Calculated properties

Si0.5Ge0.5(100)-(2×1) with one H per dimer atom plus 6.5 additional O per nm², recoil ejection of O from the surface, θ = 0° kick along the outward normal to O, 11.4 eV, anchored by 1 O-Ge and 1 O-Si bonds, 1.23 Å below the highest atom, 1.22 nm² cell, 0 K, single trajectory by r2SCAN molecular dynamics → oxygen height increase Δh at 66.72 fs 3.53 Å, oxygen height increase Δh at 98.32 fs 4.02 Å